Computed values

Q: What does r2SCAN give for Hg2Zn3S2Te3 (space group #44)?
A: The theoretical smallest direct gap is 0.275 eV.

Task: estimate the PET-OMAD-S (machine-learned potential) result for Ta2WNb (space group #216).
Answer: shear modulus (Hill average) 32.49 GPa, Young's modulus (Hill average) 92.26 GPa, elastic constant C11 231.7 GPa, elastic constant C12 172.5 GPa, elastic constant C44 34.57 GPa and Poisson's ratio (Hill average) 0.420

Task: estimate the PBEsol result for AlB2P2As (space group #44).
Answer: lowest optical phonon at the zone centre (negative if imaginary) 107.1 cm⁻¹

Task: estimate the OFR2 result for L-Mg2NF (5 GPa).
Answer: theoretical band gap 2.6 eV

Task: estimate the r2SCAN result for Nb3TiRh2 (space group #99).
Answer: volume 16 Å³ per atom

Q: What does r2SCAN give for CaZnSiTe4 (space group #82)?
A: The mean electronic relative permittivity is 6.401 and the long-wavelength refractive index (mean over directions) is 2.530.

Q: What does MS0 give for Hf5Ta3V4 (space group #107)?
A: The theoretical band gap is 0.0 eV.

Q: What does optB88-vdW give for Hf2SnPtS8 (space group #156)?
A: The hole mass (harmonic mean over directions) is 1.756 m_e.

Task: estimate the PET-OMat-S (machine-learned potential) result for Hg4CdSe2Te3 (space group #44).
Answer: bulk modulus 36 GPa

Q: What does r2SCAN give for Co2HfSi2 (space group #139) ((100) plane strained biaxially by -0.75%)?
A: The lattice constant c is 9.483 Å, the density is 9.042 g/cm³, the mean distance to the nearest neighbour is 2.337 Å, the shortest distance from Co to its first shell of neighbours is 2.207 Å, the longest distance from Co to its first shell of neighbours is 2.217 Å and the strain normal to the (100) plane is 0.592 %.

Measurements on unstrained ScN (rock-salt, Fm-3m) find a smallest direct gap of 2.1 eV.
Q: What does HSE06 give for rock salt ScN (space group #225) ((110) plane strained biaxially by +1.5%)?
A: The theoretical smallest direct gap is 1.911 eV, the energy relative to the unstrained cell is 7.891 meV/atom and the mean in-plane stress, positive in tension is 7.287 GPa.

Task: estimate the PBEsol result for Nb2Mo2CN3 (space group #6).
Answer: phonon-limited resistivity at 300 K 18 μΩ cm

Q: What does r2SCAN give for ScSe (space group P-6m2)?
A: The phonon-limited resistivity at 300 K is 80 μΩ cm.

Task: estimate the PET-OMAD-S (machine-learned potential) result for Rb2ScInI2Br4 (space group P-1).
Answer: formation energy -1.5 eV per atom

Q: What does rVV10 give for HfPt4Se9Te (space group #156)?
A: The formation energy is -0.5 eV per atom.

Q: What does PBEsol give for ScAl2Ga2N5 (space group #160) (remark: without LO-TO splitting)?
A: The highest zone-center phonon is 777 cm⁻¹.